Computed values

According to WC, rock-salt hafnium nitride [Fm-3m] has an electronic DOS in a window of about ±0.2 eV centered on the Fermi energy of 0.306 states/eV per atom and an average Fermi velocity of 10.83 10⁵ m/s. According to PBE, copper(I) fluoride (CuF) [P6<sub>3</sub>/mmc] (remark: doubtful) has an electronic DOS in a window of about ±0.2 eV centered on the Fermi energy of 0.460 states/eV per atom. At the PBEsol level, Pt2Ge [P63/mmc] (remark: doubtful: it relaxed to a cell whose proportions differ from the given one's by over 8%) shows an electronic DOS in a window of about ±0.2 eV centered on the Fermi energy of 0.704 states/eV per atom. According to revTPSS, γ-titanium aluminide (-2% uniaxial strain along [100]) has an electronic DOS in a window of about ±0.2 eV centered on the Fermi energy of 0.860 states/eV per atom, an average Fermi velocity of 3.844 10⁵ m/s, a strain-induced change in total energy of 4.303 meV atom⁻¹ and a σ (uniaxial, tension positive) of -3.843 GPa. According to LDA (VWN), LaYSb<sub>2</sub> [P4/mmm] has an electronic DOS in a window of about ±0.2 eV centered on the Fermi energy of 0.131 states/eV per atom. At the PBEsol level, an ultrathin sheet of WReO<sub>6</sub> (+0.5% biaxial strain in its plane) (remark: doubtful) shows an electronic DOS in a window of about ±0.2 eV centered on the Fermi energy of 0.242 states/eV per atom. At the rSCAN level, Fe6CoPtNi2 [P4mm] shows an electronic DOS in a window of about ±0.2 eV centered on the Fermi energy of 0.629 states/eV per atom, a spin polarization around the Fermi energy of -60.83 % and a largest atomic spin magnetic moment of 3.069 μ_B. At the PBE level, Zr<sub>2</sub>NbWC<sub>4</sub> [C2/m] (+2.4% uniaxial strain along [100], other dimensions held) shows an electronic DOS in a window of about ±0.2 eV centered on the Fermi energy of 0.321 states/eV per atom. At the PBE level, Co<sub>4</sub>GeTi [P-6m2] shows an electronic DOS in a window of about ±0.2 eV centered on the Fermi energy of 1.050 states/eV per atom, a spin polarization around the Fermi energy of -16.12 % and a largest atomic spin magnetic moment of 0.445 μ_B. At the vdW-DF2 level, PtVSe₂Te₂ [P2/m] (lattice parameters set to TaPtSe₂Te₂ values) shows an electronic DOS in a window of about ±0.2 eV centered on the Fermi energy of 0.593 states/eV per atom, a spin polarization around the Fermi energy of 45.07 % and a largest atomic spin magnetic moment of 1.645 μ_B. According to PBE, MoSi<sub>2</sub>C<sub>3</sub> [Imm2] (-2.25% uniaxial strain along [100]) has an electronic DOS in a window of about ±0.2 eV centered on the Fermi energy of 0.375 states/eV per atom, a strain-induced change in total energy of 6.020 meV atom⁻¹ and a σ (uniaxial, tension positive) of -7.480 GPa. At the r2SCAN level, LiPd<sub>2</sub>Cd [Fm-3m] shows an electronic DOS in a window of about ±0.2 eV centered on the Fermi energy of 0.183 states/eV per atom and an average Fermi velocity of 10.56 10⁵ m/s. According to r2SCAN+rVV10, rock-salt TiN [Fm-3m] (+1.5% biaxial strain in the (001) plane, other dimensions held) has an electronic DOS in a window of about ±0.2 eV centered on the Fermi energy of 0.423 states/eV per atom, an average Fermi velocity of 7.080 10⁵ m/s, a strain-induced change in total energy of 9.496 meV atom⁻¹ and a mean in-plane stress σ<sub>∥</sub> (positive = tensile) of 10.42 GPa. At the PBEsol level, Zr<sub>2</sub>Ni [I4/mcm] (at 4 GPa) shows an electronic DOS in a window of about ±0.2 eV centered on the Fermi energy of 0.988 states/eV per atom and a melting temperature T<sub>m</sub> of 1369 K. As measured, Zr2Ni (I4/mcm) at ambient pressure has a melting point of 1473 K. According to PBE, SrZrRu<sub>2</sub>Si<sub>2</sub> [P4mm] has an electronic DOS in a window of about ±0.2 eV centered on the Fermi energy of 0.793 states/eV per atom. At the PBE level, In<sub>2</sub>PSb [Cm] shows an electronic DOS in a window of about ±0.2 eV centered on the Fermi energy of 0.412 states/eV per atom. At the SCAN level, ZrPtSi2 [Pmn21] (+3% biaxial strain in the (001) plane) shows an electronic DOS in a window of about ±0.2 eV centered on the Fermi energy of 0.279 states/eV per atom. According to PBE, NbMoN<sub>2</sub> [P-3m1] (+3% biaxial strain in the (11-20) plane) has an electronic DOS in a window of about ±0.2 eV centered on the Fermi energy of 0.446 states/eV per atom, a strain-induced change in total energy of 37.16 meV atom⁻¹ and a mean in-plane stress σ<sub>∥</sub> (positive = tensile) of 17.95 GPa. At the PBEsol level, Co<sub>4</sub>GeSi<sub>3</sub> [Pm] (on the lattice of Pt4GeSi3) shows an electronic DOS in a window of about ±0.2 eV centered on the Fermi energy of 0.844 states/eV per atom. At the LDA level, ZrTiMo<sub>2</sub>Si<sub>4</sub> [Pmm2] shows an electronic DOS in a window of about ±0.2 eV centered on the Fermi energy of 0.614 states/eV per atom. According to LDA, Sn2NbSe3Te3 [P3m1] has an electronic DOS in a window of about ±0.2 eV centered on the Fermi energy of 0.594 states/eV per atom. According to PBEsol, TiNbCu<sub>2</sub> [Pmm2] (at 8 GPa) has an electronic DOS in a window of about ±0.2 eV centered on the Fermi energy of 0.691 states/eV per atom and an average Fermi velocity of 3.942 10⁵ m/s. According to PBEsol, PtCo<sub>3</sub>Ge<sub>2</sub>Si<sub>2</sub> [Pm] (-1% uniaxial strain along [001]) has an electronic DOS in a window of about ±0.2 eV centered on the Fermi energy of 0.451 states/eV per atom, a strain-induced change in total energy of 0.841 meV atom⁻¹ and a σ (uniaxial, tension positive) of -1.789 GPa. At the PBEsol level, CuAuSn<sub>8</sub> [C222] (remark: doubtful) shows an electronic DOS in a window of about ±0.2 eV centered on the Fermi energy of 0.486 states/eV per atom.